{"compound": "Hg₂La", "space_group": "P6/mmm, #191", "system": "(0001) slab", "method": "DFT (r2SCAN)", "vacuum work function [eV]": 2.84}